Simulation summary

r2SCAN meta-GGA run on CoMn2Se4 [C2/m] finished: stiffness matrix element C11 = 112 GPa, stiffness matrix element C12 = 52.1 GPa, stiffness matrix element C13 = 50.1 GPa, stiffness matrix element C22 = 121 GPa, stiffness matrix element C23 = 52.0 GPa, stiffness matrix element C33 = 118 GPa
r2SCAN meta-GGA run on Y2PtAuGa4 [Amm2] finished: stiffness matrix element C11 = 165 GPa, stiffness matrix element C12 = 97.0 GPa, stiffness matrix element C13 = 51.2 GPa, stiffness matrix element C22 = 201 GPa, stiffness matrix element C23 = 66.4 GPa, stiffness matrix element C33 = 218 GPa